Calculated properties

wurtzite GaN (space group P63mc), Fe on Ga's site next to interstitial Li, charge +1, spin 5/2, about Cs symmetry, nucleus: Fe with 4 N at 1.96 to 1.99 Å, part of the defect and with the most spin by PBEsol on HSE06 geometries (remark: transition-metal guests' couplings missed their lab check; the orbital term is left out, and may be large) → isotropic hyperfine constant a of iron-57 -11.5 MHz, ⁵⁷Fe dipolar hyperfine parameter A_dip (A∥ = A_iso + 2A_dip) 0.07 MHz